{"compound": "borophosphosilicate glass with three B and two P to 14 Si (modelled as Si28B6P4O75)", "system": "reaction B-O + CH3OH → B-OCH3 + H-O of one molecule with one B-O bond, at one 1.36 Å bond picked as typical, with the attacked B bonded to 3 O, and the leaving O to 1 B and 1 Si at an angle of 124° to the bond, with the molecule beside it, before it reacts", "method": "r2SCAN+rVV10", "remark": "the glass is a bond-switching model", "interatomic distance from the attacked B center to the leaving-group O [Å]": 1.36, "r(B_attacked–O_molecule) [Å]": 4.75, "O–H distance (O from the molecule, H the transferred atom) [Å]": 0.97, "distance between the leaving-group oxygen and the transferring hydrogen [Å]": 4.77}